{"formula": "gaseous Ir(iPr-amd)(CO)⁺", "case": "doublet, cation of: carbonyl(N,N'-diisopropylacetamidinato)iridium", "xc": "ωB97X-D3(BJ)", "Hirshfeld partial charge on iridium [e]": 0.32, "Hirshfeld charge on the N,N'-diisopropylacetamidinato ligand [e]": 0.58, "Hirshfeld charge of the carbonyl ligand [e]": 0.10, "Hirshfeld spin population on the Ir atom": 0.61, "Hirshfeld spin population on the N,N'-diisopropylacetamidinato ligand": 0.39, "Hirshfeld spin population of the CO ligand": -0.01}
{"formula": "a-SiO₂ with a surface OH coverage of 4.1 per nm²", "case": "reaction O-H* + Hf(MeCp)2Me(OMe) → O-Hf(MeCp)2Me* + MeOH (Hf(MeCp)2Me(OMe) = methoxo(methyl)bis(methylcyclopentadienyl)hafnium) at a full inhibitor layer of butylphosphonic acid (bound by BuPO3H2 + OH* → PC4H10O3* + H2O; 3.4 per nm²), less one molecule per cell,, 1.45 nm² slab cell, gas phase at 10 Pa", "xc": "transition-state theory on ωB97M-V//r2SCAN+rVV10", "remark": "not checked against measurements; a spectator ligand has slipped on or left its metal; from a constrained structure, not a true saddle; one patch of a glass that a learned potential made; the slab has a lower form; with estimated vibrations", "log10(k/s⁻¹) from the adsorbed state at 250 °C": -3.2}
{"formula": "gas-phase dissociation AlH(vinyl) → AlH + C2H3", "xc": "r2SCAN-D4//ωB97X-D3(BJ)", "remark": "not checked against measurements", "BDE at 0 K [eV]": 2.45}
{"formula": "fluorinated rutile SnO2(110), with 4.7 terminal F and 4.7 bridging F per nm², after adsorbing 4.7 HF per nm²", "case": "reaction HF(g) → HF(surface, split or whole), 1.29 nm² cell", "xc": "r2SCAN+rVV10", "remark": "not checked against measurements; a rebuilt layer, which a real surface needn't reach; sensitive to the slab's thickness", "mean energy of reaction for building up this coverage from zero [eV]": -0.56, "mean energy of reaction for raising the coverage from 3.1 per nm² to this value [eV]": -0.54}
{"formula": "gaseous BMe(AsH3)", "case": "name: (arsine)(methyl)boron", "xc": "ωB97M-V//ωB97X-D3(BJ)", "remark": "the ion is at best metastable", "B 2p character of the excess-electron orbital in the relaxed anion [%]": 50, "H 1s character of the excess-electron orbital in the relaxed anion [%]": 26, "As 4p character of the excess-electron orbital in the relaxed anion [%]": 10, "share of the attached electron's orbital in the relaxed anion not accounted for by the isolated atoms' occupied shells [%]": 12, "RMS radius of the excess-electron orbital in the relaxed anion [angstrom]": 2.5}
{"formula": "the reaction SiFI3* → SiI3* + F* on Ni-terminated δ-Ni2Si(100) (axes b < a < c)", "xc": "harmonic transition-state theory on rev-vdW-DF2", "remark": "this method missed its lab check on barriers; only an estimate, as no saddle converged; further bonds break past the saddle", "log10 of the forward rate constant in s⁻¹ at 200 °C": 8.7, "log10 of the forward rate constant in s⁻¹ at 300 °C": 9.5, "log10 of the forward rate constant in s⁻¹ at 400 °C": 10.0, "log10 of the reverse rate constant in s⁻¹ at 300 °C, per site at unit coverages": 2.9, "log10 of the probability of reaction per surface impingement from the gas at 300 °C": 0.0}
{"formula": "the gas-phase dissociative ionization e⁻ + PH2(NEt2) → PH2⁺ + NEt2 + 2 e⁻", "xc": "CCSD(T)//ωB97X-D3(BJ)", "remark": "not checked against measurements", "thermodynamic threshold (T = 0 K) [eV]": 12.54}
{"formula": "fluorine incorporated in place of oxygen in the amorphous Ga₂O₃ network", "case": "site: O, original bonds: O–Ga 1.79 Å, O–Ga 1.86 Å, O–Ga 1.98 Å", "xc": "HSE06 (relaxed in HSE06)", "remark": "a learned potential made the glass; not checked against measurements; one site in one model; the ion has left its site, so it's more like an interstitial near a neutral vacancy", "charge-state transition level (+/-) under the CBM [eV]": -0.06}
{"formula": "C40 tantalum disilicide", "sg": "P6₂22, #180", "case": "monocrystalline with (101̄0) top facet, current flow in the plane of that facet and normal to [1̄21̄0], zero surface specularity", "xc": "r2SCAN + a Boltzmann size-effect model", "remark": "not checked against measurements; its bulk resistivity comes from a calculation that missed its lab check", "electrical resistivity as a 5 nm thin film at 295 K [μΩ cm]": 30.3, "electrical resistivity as a 10 nm thin film at 295 K [μΩ cm]": 25.2, "electrical resistivity as a 20 nm thin film at 295 K [μΩ cm]": 22.8}
{"formula": "gas-phase dissociative electron attachment e⁻ + RhMe(CO)3 → Rh(CO)3⁻ + CH3", "xc": "B2GP-PLYP-D3(BJ)//ωB97X-D3(BJ)", "remark": "not checked against measurements", "thermodynamic threshold (T = 0 K) [eV]": -0.30}
{"formula": "third transition state in the aqueous cleavage of the Si-N bond of Si(NHSiH3)3-NH2 (a cluster model of silicon nitride) by HF with HCl", "case": "3 further explicit waters, etchant at 1 mol/L, its parts already together, associative path; at this point: Si-N breaks", "xc": "ωB97M-V/SMD//B3LYP-D4", "Wiberg index of the scissile Si–N bond to the leaving group": 0.11, "IAO charge on the central Si atom [e]": 1.83, "IAO atomic charge on the departing N atom [e]": -0.85}
{"formula": "the aqueous reaction CH3C(O)OOH + SiH2(OH)(SnH3) → CH3COOH + SiH2(OH)(OSnH3)", "case": "undissociated molecules at 1 mol/L in pure water, no explicit solvent", "xc": "DLPNO-CCSD(T)/CBS//B3LYP-D4 plus ωB97M-V/SMD solvation", "remark": "checked against only a few measurements", "reaction Gibbs energy ΔrG at 25 °C [kJ mol⁻¹]": -471.2}
{"formula": "Al(CH₃)₂Cl(ads) → Al(CH₃)₂(ads) + Cl(ads) on Al-terminated γ-TiAl(110)", "xc": "harmonic transition-state theory on r2SCAN+rVV10//rev-vdW-DF2", "remark": "the same calculation in rev-vdW-DF2 missed its lab check on barriers; a lower minimum than the products' lies just after the saddle; the slab's lower magnetic state isn't used", "log10 of the reverse rate constant in s⁻¹ at 300 °C, per site at unit coverages": 13.1}
{"formula": "VOCl₃-adsorbed hydroxylated α-Al₂O₃ (0001) surface, 15.3 bridging OH groups/nm²", "case": "non-dissociative adsorption, θ = 0.73 nm⁻²", "xc": "ωB97M-V//r2SCAN+rVV10", "remark": "not checked against measurements", "adsorption energy (negative if bound) [eV]": -0.51}
{"formula": "gaseous MoCl5(NH2)", "case": "name: amidopentachloromolybdenum", "xc": "ωB97X-D3(BJ)", "widest angle at molybdenum between Mo–Cl and Mo–N bonds [degrees]": 162}
{"formula": "gaseous CoCl(OH)", "case": "name: chloro(hydroxo)cobalt", "xc": "CCSD(T)//ωB97X-D3(BJ)", "remark": "not checked against measurements; spin-contaminated", "vertical electron affinity [eV]": 1.71, "EA (adiabatic) [eV]": 1.86, "vertical detachment energy of the anion [eV]": 2.12}
{"formula": "the aqueous reaction H2O2 + Ge(OH)3(OGeF3) → GeF3(OOH) + Ge(OH)4", "case": "undissociated molecules at 1 mol/L in pure water, no explicit solvent", "xc": "LC-ωPBE-D3(BJ)/SMD//B3LYP-D4", "remark": "checked against only a few measurements", "reaction Gibbs energy ΔrG at 25 °C [kJ mol⁻¹]": 28.1}
{"formula": "one Ir atom adsorbed on Si(111) with each topmost Si atom capped by a single Cl", "xc": "r2SCAN+rVV10", "remark": "this method missed its lab check on barriers; it lies within the top layers, so is no ordinary adatom; the saddle lies beneath the surface; may depend on the cell and k-mesh", "hopping barrier along the easiest diffusion direction [eV]": 0.387}
{"formula": "Cl⁻ formation from gaseous AlCl(OSiH₃) by electron-induced ion-pair dissociation, leaving Al(OSiH₃)⁺", "xc": "ωB97M-V//ωB97X-D3(BJ)", "remark": "not checked against measurements", "thermodynamic threshold (T = 0 K) [eV]": 8.22}
{"formula": "the reaction NH2N* → NH2* + N* on Mo(111)", "xc": "optB88-vdW//rev-vdW-DF2", "remark": "not checked against measurements", "ΔEr (each adsorbed species calculated separately) [eV]": -2.08}
{"formula": "boron at the coincidence-lattice interface between the (001) faces of W and TiN", "case": "lowest-energy site, one solute atom per 0.80 nm², 8:9 surface unit cell match, twist angle 45°, TiN strain -0.2% and -0.2%", "xc": "DFT-r2SCAN", "remark": "an idealized interface, with no sites tried inside the TiN", "nearest N neighbor distance of the B solute [angstrom]": 1.47, "net atomic charge of the B solute (Bader) [e]": -0.05, "Voronoi volume of the B solute [Å³]": 9.8}
{"formula": "CaZn₂Al₂", "sg": "I4/mmm, #139", "case": "crystal structure from r2SCAN", "xc": "DFT-r2SCAN", "ballistic-limit conductance per cross-sectional area, current crossing the (001) plane [×10¹⁵ S/m²]": 0.572, "ballistic-limit conductance per cross-sectional area, current crossing the (100) plane [×10¹⁵ S/m²]": 0.634, "ballistic-limit conductance per cross-sectional area, current crossing the (110) plane [×10¹⁵ S/m²]": 0.637, "ballistic-limit conductance per cross-sectional area, current crossing the (101) plane [×10¹⁵ S/m²]": 0.659, "ballistic-limit conductance per cross-sectional area, current crossing the (111) plane [×10¹⁵ S/m²]": 0.645}
{"formula": "CH3C(O)CC(CH)O adsorbed on Ir(211)", "xc": "rev-vdW-DF2", "adsorbate net charge from Bader charge analysis [e]": -0.85, "work function shift on adsorption at 1 adsorbate per 1.09 nm² [eV]": -0.54, "highest harmonic vibrational frequency of the adsorbate [cm-1]": 3057}
{"formula": "interstitial O in a stack of amorphous HfO2 between Pt(111) electrodes", "case": "1.9 Å from the electrode's outer plane at interface 2, 9.9×10¹³ per cm²", "xc": "DFT-PBEsol", "remark": "one site in one model; includes a wider rearrangement of the stack; not checked against measurements", "formation energy with EF at the electrode Fermi level, relative to O₂ molecules [eV]": -1.55}
{"formula": "V-doped polar orthorhombic (Pca2_1) Hf₀.₅Zr₀.₅O₂ with V on 12.5% of the cation sites and compensating vacancies on 3.12% of the cation sites", "case": "fully relaxed, one Zr₁₄Hf₁₃V₄O₆₄ special quasirandom structure (SQS), single-domain, x_1 along the long axis and x_3 along P, with P referenced to fluorite", "xc": "DFT-HSE06", "remark": "not checked against measurements; the polar phase is strongly distorted", "effective d33,f of a film clamped by its substrate, along c [pm/V]": -6.44}
{"formula": "titanium on the zinc site near the interface of a-HfO₂ on a-InGaZn₄O₇", "case": "z = 2.0 Å into amorphous InGaZn₄O₇, with z = 0 at interface 1", "xc": "DFT-r2SCAN", "remark": "one site in one model; shallow levels aren't counted", "charge state stable throughout the band gap of amorphous InGaZn₄O₇ [e]": 2}
{"formula": "an intermediate of the gas-phase ligand exchange MoH2Cp2 + AlCl3 → MoH2CpCl + AlCpCl2", "case": "singlet, with both the old and the new bonds", "xc": "ωB97M-V//ωB97X-D3(BJ)", "remark": "not checked against measurements", "H_rel (298 K, separated reactants as zero) [kJ mol⁻¹]": 34.7}
{"formula": "reaction of Si(NH₂)₂(OH)-NHSiH₃ (SiN cluster model) with liquid water to break the Si-N bond", "case": "associative pathway in pure water, 3 extra explicit H2O", "xc": "DLPNO-CCSD(T)/CBS//B3LYP-D4 plus ωB97M-V/SMD solvation", "remark": "this method missed its lab check", "G_rel of the 4th intermediate (adduct, 25 °C, separated reactants as reference) [kJ mol⁻¹]": 19.9, "ΔG of TS5 (Si–N cleavage) vs. separated reactants at 25 °C [kJ mol⁻¹]": 26.0, "G_rel of the product complex (25 °C, reference: infinitely separated reactants) [kJ mol⁻¹]": -34.4}
{"formula": "purple plague", "sg": "Fm3̄m, #225", "case": "v_Al", "xc": "RPBE + transition-state theory with r2SCAN vibrations", "remark": "the same calculation in r2SCAN missed its lab check on diffusion in compounds", "log10 Dd (Dd in cm²/s, diffusivity of the defect itself, T = 300 °C)": -9.1}
{"formula": "amorphous Si₃N₄ with 4.3 NH₂ and 4.3 NH per nm², with adsorbed HfCl₄", "case": "non-dissociative adsorption, θ = 0.86 nm⁻²", "xc": "CCSD(T)-corrected RPA+rSE//r2SCAN+rVV10", "remark": "not checked against measurements; one small patch, and a learned potential made the glass; the surface is metastable, as it has a lower form", "adsorption energy (negative if bound) [eV]": -2.04}
{"formula": "scandium-doped Hf₀.₅Zr₀.₅O₂, monoclinic P21/c polymorph, 6.25% cation-site substitution, 1.56% of O sites vacant as compensation", "case": "film constrained in plane to the (111) net of the polar phase, biaxially strained by 0%, own lowest-energy orientation, alloy modeled by one Hf₁₅Zr₁₅Sc₂O₆₃ SQS", "xc": "DFT-r2SCAN", "remark": "not checked against measurements; the monoclinic phase is strongly distorted", "mean static k value at fixed strain": 25.9, "εzz(0) at fixed strain, z along the film normal, long axis ≈55° and twofold axis ≈55° from z, z within its acute angle": 23.1, "mean optical dielectric constant": 4.65, "lowest principal static κ at fixed strain": 16.7, "intermediate principal static κ at fixed strain": 24.1, "largest principal low-frequency dielectric constant, clamped (fixed strain)": 36.8}
{"formula": "clean W(100)", "case": "one impact of a neutral 15 eV He atom, incident along the normal, on a line that passes 1.87 Å from W at the top and 1.94 Å from W at the top, slab at 0 K, at the moment of the greatest force on the projectile", "xc": "r2SCAN molecular dynamics", "remark": "one trajectory, not a mean", "force experienced by the projectile [eV/Å]": 48.1, "projectile–W nearest-neighbor distance [angstrom]": 1.15, "projectile depth coordinate measured from the host's highest atom (positive into the solid) [angstrom]": 0.41, "kinetic energy of the projectile [eV]": 0.51}